First-principles data

| Crystal | Space group | Case | Method | Result | lab value |
|---|---|---|---|---|---|
| BaCaO12Sn2Te2 | No. 149 | - | r²SCAN | r2SCAN-BTE phonon thermal conductivity at 300 K, maximised over all directions 6.69 W m⁻¹ K⁻¹ | - |
| BaAu2SiSe4 | I222 | - | r2SCAN+rVV10 | r2SCAN-BTE phonon thermal conductivity at 300 K, maximised over all directions 1.62 W m⁻¹ K⁻¹ | - |
| ZnAl2SiN4 | Pmn21 | temperature: 300 | r²SCAN | r2SCAN-BTE phonon thermal conductivity at 300 K, maximised over all directions 77.17 W m⁻¹ K⁻¹; κL (avg., isotopically pure, 300 K, r2SCAN-BTE) 72.45 W m⁻¹ K⁻¹; τ_4ph⁻¹/τ_tot⁻¹ for heat-carrying modes (r2SCAN-BTE, T = 300 K) 2.6 %; thermal-conductivity-weighted median phonon mean free path at 300 K from r2SCAN BTE calculations 616.2 nm; a-axis lattice thermal conductivity at 300 K (r2SCAN, phonon BTE) 71.20 W m⁻¹ K⁻¹; κL along b at 300 K (r2SCAN, phonon BTE) 61.23 W m⁻¹ K⁻¹ | - |
| Cu2HgS3SiTe | No. 8 | - | r²SCAN | r2SCAN-BTE phonon thermal conductivity at 300 K, maximised over all directions 1.18 W m⁻¹ K⁻¹ | - |
| BePO2N | Cm | temperature: 300 | r²SCAN | r2SCAN-BTE phonon thermal conductivity at 300 K, maximised over all directions 146.31 W m⁻¹ K⁻¹; κL (avg., isotopically pure, 300 K, r2SCAN-BTE) 89.19 W m⁻¹ K⁻¹; τ_4ph⁻¹/τ_tot⁻¹ for heat-carrying modes (r2SCAN-BTE, T = 300 K) 5.0 %; thermal-conductivity-weighted median phonon mean free path at 300 K from r2SCAN BTE calculations 75.2 nm; a-axis lattice thermal conductivity at 300 K (r2SCAN, phonon BTE) 59.75 W m⁻¹ K⁻¹; κL along b at 300 K (r2SCAN, phonon BTE) 146.31 W m⁻¹ K⁻¹ | - |
| ScSbO4 | P2/c | temperature: 300 | r²SCAN | r2SCAN-BTE phonon thermal conductivity at 300 K, maximised over all directions 18.05 W m⁻¹ K⁻¹; κL (avg., isotopically pure, 300 K, r2SCAN-BTE) 15.93 W m⁻¹ K⁻¹; τ_4ph⁻¹/τ_tot⁻¹ for heat-carrying modes (r2SCAN-BTE, T = 300 K) 2.3 %; thermal-conductivity-weighted median phonon mean free path at 300 K from r2SCAN BTE calculations 58.7 nm; a-axis lattice thermal conductivity at 300 K (r2SCAN, phonon BTE) 14.99 W m⁻¹ K⁻¹; κL along b at 300 K (r2SCAN, phonon BTE) 14.58 W m⁻¹ K⁻¹ | - |
| NaMoO2 | P-1 | temperature: 300 | r²SCAN | r2SCAN-BTE phonon thermal conductivity at 300 K, maximised over all directions 14.18 W m⁻¹ K⁻¹; κL (avg., isotopically pure, 300 K, r2SCAN-BTE) 11.04 W m⁻¹ K⁻¹; τ_4ph⁻¹/τ_tot⁻¹ for heat-carrying modes (r2SCAN-BTE, T = 300 K) 10.1 %; thermal-conductivity-weighted median phonon mean free path at 300 K from r2SCAN BTE calculations 38.2 nm; a-axis lattice thermal conductivity at 300 K (r2SCAN, phonon BTE) 14.16 W m⁻¹ K⁻¹; κL along b at 300 K (r2SCAN, phonon BTE) 12.84 W m⁻¹ K⁻¹ | - |
| hafnium tin oxide HfSn3O8 | No. 47 | temperature: 300, grain: 20 | r²SCAN | r2SCAN-BTE phonon thermal conductivity at 300 K, maximised over all directions 44.36 W m⁻¹ K⁻¹; κL (avg., isotopically pure, 300 K, r2SCAN-BTE) 32.77 W m⁻¹ K⁻¹; τ_4ph⁻¹/τ_tot⁻¹ for heat-carrying modes (r2SCAN-BTE, T = 300 K) 3.9 %; thermal-conductivity-weighted median phonon mean free path at 300 K from r2SCAN BTE calculations 67.0 nm; a-axis lattice thermal conductivity at 300 K (r2SCAN, phonon BTE) 24.79 W m⁻¹ K⁻¹; κL along b at 300 K (r2SCAN, phonon BTE) 26.18 W m⁻¹ K⁻¹ | - |
| CuGaGe2P4 | No. 121 | - | r2SCAN+rVV10 | r2SCAN-BTE phonon thermal conductivity at 300 K, maximised over all directions 59.57 W m⁻¹ K⁻¹; relative increase in κph at T = 300 K with all elements monoisotopic (r²SCAN including dispersion forces) 10.3 % | - |
| AsCs2Sb | No. 19 | temperature: 300 | r2SCAN+rVV10 | r2SCAN-BTE phonon thermal conductivity at 300 K, maximised over all directions 0.39 W m⁻¹ K⁻¹; κL (avg., isotopically pure, 300 K, r2SCAN-BTE) 0.28 W m⁻¹ K⁻¹; τ_4ph⁻¹/τ_tot⁻¹ for heat-carrying modes (r2SCAN-BTE, T = 300 K) 16.0 %; thermal-conductivity-weighted median phonon mean free path at 300 K from r2SCAN BTE calculations 2.8 nm; a-axis lattice thermal conductivity at 300 K (r2SCAN, phonon BTE) 0.24 W m⁻¹ K⁻¹; κL along b at 300 K (r2SCAN, phonon BTE) 0.39 W m⁻¹ K⁻¹ | - |
| C12MgSi12 | No. 156 | temperature: 300 | r²SCAN | r2SCAN-BTE phonon thermal conductivity at 300 K, maximised over all directions 153.73 W m⁻¹ K⁻¹; κL (avg., isotopically pure, 300 K, r2SCAN-BTE) 141.37 W m⁻¹ K⁻¹; τ_4ph⁻¹/τ_tot⁻¹ for heat-carrying modes (r2SCAN-BTE, T = 300 K) 4.1 %; thermal-conductivity-weighted median phonon mean free path at 300 K from r2SCAN BTE calculations 114.8 nm; a-axis lattice thermal conductivity at 300 K (r2SCAN, phonon BTE) 153.73 W m⁻¹ K⁻¹; κL along b at 300 K (r2SCAN, phonon BTE) 153.73 W m⁻¹ K⁻¹ | - |
| 4H-AlN | - | temperature: 300 | r²SCAN | r2SCAN-BTE phonon thermal conductivity at 300 K, maximised over all directions 256.85 W m⁻¹ K⁻¹; κL (avg., isotopically pure, 300 K, r2SCAN-BTE) 240.68 W m⁻¹ K⁻¹; τ_4ph⁻¹/τ_tot⁻¹ for heat-carrying modes (r2SCAN-BTE, T = 300 K) 2.0 %; thermal-conductivity-weighted median phonon mean free path at 300 K from r2SCAN BTE calculations 183.2 nm; a-axis lattice thermal conductivity at 300 K (r2SCAN, phonon BTE) 256.85 W m⁻¹ K⁻¹; κL along b at 300 K (r2SCAN, phonon BTE) 256.85 W m⁻¹ K⁻¹ | AlN (2H, P63mc): thermal conductivity 2.85 W/(cm K) |
| indium selenide In4Se5 | No. 5 | temperature: 300 | r2SCAN+rVV10 | r2SCAN-BTE phonon thermal conductivity at 300 K, maximised over all directions 1.38 W m⁻¹ K⁻¹; κL (avg., isotopically pure, 300 K, r2SCAN-BTE) 0.98 W m⁻¹ K⁻¹; τ_4ph⁻¹/τ_tot⁻¹ for heat-carrying modes (r2SCAN-BTE, T = 300 K) 25.1 %; thermal-conductivity-weighted median phonon mean free path at 300 K from r2SCAN BTE calculations 11.4 nm | - |
| Ga2Cr3O12 | R-3 | temperature: 300 | r²SCAN | r2SCAN-BTE phonon thermal conductivity at 300 K, maximised over all directions 1.14 W m⁻¹ K⁻¹; κL (avg., isotopically pure, 300 K, r2SCAN-BTE) 1.12 W m⁻¹ K⁻¹; τ_4ph⁻¹/τ_tot⁻¹ for heat-carrying modes (r2SCAN-BTE, T = 300 K) 38.6 %; thermal-conductivity-weighted median phonon mean free path at 300 K from r2SCAN BTE calculations 1.2 nm; a-axis lattice thermal conductivity at 300 K (r2SCAN, phonon BTE) 1.14 W m⁻¹ K⁻¹; κL along b at 300 K (r2SCAN, phonon BTE) 1.14 W m⁻¹ K⁻¹ | - |
| cesium indium antimonide Cs3InSb2 | No. 12 | temperature: 300 | r2SCAN+rVV10 | r2SCAN-BTE phonon thermal conductivity at 300 K, maximised over all directions 0.44 W m⁻¹ K⁻¹; κL (avg., isotopically pure, 300 K, r2SCAN-BTE) 0.30 W m⁻¹ K⁻¹; τ_4ph⁻¹/τ_tot⁻¹ for heat-carrying modes (r2SCAN-BTE, T = 300 K) 14.0 %; thermal-conductivity-weighted median phonon mean free path at 300 K from r2SCAN BTE calculations 8.5 nm; a-axis lattice thermal conductivity at 300 K (r2SCAN, phonon BTE) 0.23 W m⁻¹ K⁻¹; κL along b at 300 K (r2SCAN, phonon BTE) 0.44 W m⁻¹ K⁻¹ | - |
| Ga2Te5 | I4/m | temperature: 300 | r2SCAN+rVV10 | r2SCAN-BTE phonon thermal conductivity at 300 K, maximised over all directions 4.24 W m⁻¹ K⁻¹; κL (avg., isotopically pure, 300 K, r2SCAN-BTE) 3.17 W m⁻¹ K⁻¹; τ_4ph⁻¹/τ_tot⁻¹ for heat-carrying modes (r2SCAN-BTE, T = 300 K) 7.4 %; thermal-conductivity-weighted median phonon mean free path at 300 K from r2SCAN BTE calculations 55.4 nm; a-axis lattice thermal conductivity at 300 K (r2SCAN, phonon BTE) 2.55 W m⁻¹ K⁻¹; κL along b at 300 K (r2SCAN, phonon BTE) 2.55 W m⁻¹ K⁻¹ | - |